Simulation summary

1. V-Cu-Sn compound V2CuSn (P-1, triclinic): r2SCAN largest atomic magnetic moment 1.87 μB, volume magnetization μ0M 0.00 T, magnitude of the spin polarisation P at the Fermi energy 0.00 %
2. CuAl2SiTe6 (P3, trigonal): r2SCAN+rVV10 mass per unit volume 5.21 g/cm³, energy above the lowest-energy combination of other phases 115 meV atom⁻¹, atomization energy per atom 3.35 eV atom⁻¹, N(EF) 0.14 per eV per atom
3. niobium monoarsenide (NbAs) (I41md, tetragonal), (1 1 4)-oriented surface: r2SCAN γ_surf 2.05 J m-2
4. Co6C9H14Se6 (Cm, monoclinic): r2SCAN K0 16 GPa
5. aluminum molybdenum nitride (AlMo4N5) (Cmcm, orthorhombic): r2SCAN mean atomic volume 9.8 Å³/atom
6. Ir6In2B (Fm-3m): r2SCAN calculated VBM–CBM gap 0.00 eV
7. titanium carbide (Ti4C) (Cmce, orthorhombic): r2SCAN calculated VBM–CBM gap 0.00 eV
8. cobalt scandium vanadium nitride (CoSc2VN4) (P-1, triclinic): HSE06 enthalpy of formation -1.32 eV atom⁻¹
9. Ti-Nb-Al compound Ti2NbAl2 (C2/m, monoclinic): r2SCAN magnetic moment per atom 0.00 Bohr magnetons per atom
10. iron gallium germanide (Fe2GaGe) (P4/mmm, tetragonal): r2SCAN K0 111 GPa
11. calcium lanthanum nitride (Ca3La2N4) (C2/m, monoclinic): r2SCAN enthalpy of formation -1.16 eV atom⁻¹
12. strontium yttrium hafnium nitride (SrY3HfN5) (P21/m, monoclinic): r2SCAN+rVV10 mean atomic volume 14.4 Å³/atom
13. YSiO2N (Pnma, orthorhombic): r2SCAN K0 242 GPa
14. Cr-Mn-Pd compound CrMn2Pd (I-4m2, tetragonal): r2SCAN magnetic moment per atom 1.07 Bohr magnetons per atom
15. WB6 (Pmm2): r2SCAN magnetic moment per atom 0.00 Bohr magnetons per atom
16. Y-Nb-Al compound YNb2Al4 (I4/mmm, tetragonal): r2SCAN mass per unit volume 4.90 g/cm³, energy above the lowest-energy combination of other phases 0 meV atom⁻¹, atomization energy per atom 4.96 eV atom⁻¹, N(EF) 0.44 per eV per atom